| formula | case | theory | result |
|---|---|---|---|
| zinc blende GaN with Ca on 16.7% of the cation sites and Hf on 16.7% of the cation sites | stress-free, one quasi-random Ga32Ca8Hf8N48 cell | r2SCAN+rVV10 | cell volume per cation 25.68 Å³ |
| orthorhombic HfO2 (Pbcn, nonpolar) with cation substitution levels of 6.25% Al and 3.12% Si and a compensating O-site vacancy fraction of 1.56% | fully relaxed, single Hf29Al2SiO63 SQS | r2SCAN+rVV10 | cell volume per cation 34.93 Å³ |
| polar orthorhombic (Pca21) ZrO2 with Y on 6.25% of the cation sites and compensating vacancies on 1.56% of the O sites, with the dopants filling adjacent cation planes in turn, normal to the polar phase's b axis | stress-free, Zr30Y2O63 cell | r2SCAN+rVV10 | cell volume per cation 34.25 Å³; d_polar, anion average, referenced to fluorite sites 0.271 Å |
| erbium-doped AlN, hexagonal BN-like polymorph with planarity enforced, 25% cation-site doping | fully relaxed, single Al36Er12N48 SQS | r2SCAN+rVV10 | cell volume per cation 22.85 Å³; unit-cell c/a ratio 1.290 |
| polar orthorhombic (Pca21) ZrO2 with Lu on 12.5% of the cation sites and compensating vacancies on 3.12% of the O sites | stress-free boundary conditions, one quasirandom Zr28Lu4O62 simulation cell, whole-cell polarization switching that swaps polar and spacer layers | r2SCAN+rVV10 | volume per cation at the transition state 34.39 Å³; calculated energy band gap (at the transition state) 3.82 eV |
| polar orthorhombic (Pca21) HfO2 with Al on 6.25% of the cation sites and compensating vacancies on 1.56% of the O sites | (001) film biaxially strained by 0%, one Hf30Al2O63 SQS, P reversal in 32 f.u., lowest path found, path unconstrained | r2SCAN+rVV10 | volume per cation at the transition state 33.09 Å³; calculated energy band gap (at the transition state) 4.12 eV |
| polar orthorhombic (Pca21) Hf0.5Zr0.5O2 with C on 3.12% of the cation sites | stress-free, one quasi-random Zr16Hf15CO64 cell | r2SCAN+rVV10 | cell volume per cation 33.55 Å³; d_polar, anion average, referenced to fluorite sites 0.275 Å |
| Pca21-phase Hf0.5Zr0.5O2 with scandium on 6.25% of its cation sites, 1.56% of its O sites vacant to compensate and a further 1.56% vacant without compensation | fully relaxed, single Hf15Zr15Sc2O62 SQS | r2SCAN+rVV10 | cell volume per cation 33.47 Å³; d_polar, anion average, referenced to fluorite sites 0.275 Å |